Calculated properties

C-type yttrium(III) oxide, nitrogen-germanium pair (N_O–Ge_Y), charge +4, C1 symmetry, local vibrational mode: the 3rd highest of 4 found about its light atoms
functional: r2SCAN
angle of the motion from a ⟨100⟩ direction (for the defect's N): 17 degrees